LuYO2I2 [Pmma] was studied in r2SCAN+rVV10, where its formation energy equals -3.00 eV/atom.
monoclinic KCuCl3 (potassium copper trichloride) [C2/m, monoclinic] was studied in hybrid DFT (HSE06), where its formation energy equals -1.23 eV/atom. In the lab, KCuCl3 (P21/c) shows a formation enthalpy of -667 kJ/mol (single crystal, 298.15 K).
Within DFT (r2SCAN), orthorhombic EuGa2 [Imma, orthorhombic] is found to have a bulk modulus of 55 GPa.
Within DFT (PBE), orthorhombic YCoC2H [Amm2, orthorhombic] is found to have a volume of 9.9 Å³/atom.